Computed values

We ran GGA-PBEsol on CsRb3Sn4Bi4 (space group Cm) and found that its E_mix (ref. CsSnBi and RbSnBi, both P63mc) is 0.350 meV atom⁻¹.
When monoclinic ordered Cs0.75Rb0.25SnBi (space group No. 8) is calculated with SCAN+rVV10 (remark: doubtful: it includes the strain energy of another functional's geometry), the E_mix (ref. CsSnBi and RbSnBi, both P63mc) is 1.126 meV atom⁻¹.